Computed values

1. Al3NiNb2 [R-3m]: RPA@r2SCAN enthalpy of formation -0.5 eV per atom
2. ordered NbCo2Al0.5Ga0.5 [I-4m2]: OFR2 (remark: doubtful: it includes the strain energy of another functional's geometry) enthalpy of formation -0.3 eV per atom
3. Mn2Se3 [P21/m]: GGA-PBEsol enthalpy of formation -0.4 eV per atom
4. BiCdO2F [P21/m]: r2SCAN+D3(BJ) enthalpy of formation -1.7 eV per atom
5. CdZn3S4 [P-4m2]: r²SCAN enthalpy of formation -0.9 eV per atom
6. USbTe [P4/nmm]: LDA enthalpy of formation -0.4 eV per atom
7. PbNiBr6 [R-3]: optB88-vdW enthalpy of formation -0.8 eV per atom
8. Au2IrMg3 [P4/mmm]: GGA-PBEsol enthalpy of formation -0.5 eV per atom